Calculated properties

NaCl-type tin monosulfide
functional: SevenNet-0 (machine-learned potential)
bulk modulus: 53 GPa
experimental value: SnS (alpha): bulk modulus = 36.6 GPa

rhombohedral Al4In4P4SbAs3 [R3m, #160]
functional: PET-MAD-S 1.6 (machine-learned potential)
bulk modulus: 64 GPa

monoclinic Nb2AsP [Cm, #8]
functional: PET-MAD-S 1.6 (machine-learned potential)
bulk modulus: 163 GPa

monoclinic Ga2Al3InN6 [Cm, #8]
functional: PET-MAD-S 1.6 (machine-learned potential)
bulk modulus: 190 GPa

orthorhombic InNi2Sb [Pmn2_1, #31]
functional: SevenNet-0 (machine-learned potential)
bulk modulus: 107 GPa

tetragonal GaInHgTe4 [I-4, #82]
functional: r2SCAN
bulk modulus: 29 GPa

ZnCd4S4Te [I-4m2]
functional: PET-OMat-S (machine-learned potential)
bulk modulus: 51 GPa

InGaAl2O6 [Cm]
functional: MACE-MPA-0 (machine-learned potential)
bulk modulus: 152 GPa

trirutile Bi2MgO6
functional: SevenNet-l3i5 (machine-learned potential)
bulk modulus: 113 GPa

cubic BiNb6Sb [Pm-3, #200]
functional: PBE
bulk modulus: 165 GPa

KCrSb2S7 [C2]
functional: MACE-MPA-0 (machine-learned potential)
bulk modulus: 12 GPa

orthorhombic HfTi2CN2 [Imm2, #44]
functional: SevenNet-0 (machine-learned potential)
bulk modulus: 264 GPa

monoclinic Nb3TaP4 [Cm, #8]
functional: PBEsol
bulk modulus: 206 GPa

ZrWN2O2 [Pc]
functional: PET-MAD-S 1.6 (machine-learned potential)
bulk modulus: 185 GPa

orthorhombic PtSnS2Se2 [Imm2, #44]
functional: r2SCAN+D3(BJ)
bulk modulus: 47 GPa

rhombohedral ZnCd3Te3S [R3m, #160]
functional: PET-MAD-S 1.6+D3(BJ) (machine-learned potential)
bulk modulus: 46 GPa

cubic Hg4Se3S [P-43m, #215]
functional: Stillinger-Weber (force field)
bulk modulus: 55 GPa

cubic NiTiSi [F-43m, #216]
functional: PBE
bulk modulus: 156 GPa

AlInGaSb3 [P1]
functional: PET-OMAD-S (machine-learned potential)
bulk modulus: 45 GPa

monoclinic Ga3InN2As2 [Pm, #6]
functional: SevenNet-l3i5 (machine-learned potential)
bulk modulus: 71 GPa

InGaSe2 [Pmn21]
functional: MACE-MPA-0+D3(BJ) (machine-learned potential)
bulk modulus: 32 GPa

monoclinic Al4AsP3 [Pm, #6]
functional: GFN1-xTB (tight binding)
bulk modulus: 44 GPa

fcc Ir [Fm-3m]
functional: SevenNet-l3i5 (machine-learned potential)
bulk modulus: 354 GPa
experimental value: bulk modulus = 357 GPa

orthorhombic AlIn3N4 [Pmmm, #47]
functional: MACE-MPA-0 (machine-learned potential)
bulk modulus: 188 GPa